Simulation summary

Crystal & Space group & Theory & Colour parameter L* & Redness (a*) & b* value & Chroma C* \\
\hline
Rh₃Ca₄H₁₂ & #229 & r2SCAN & 73 & 22 & 88 & 90 \\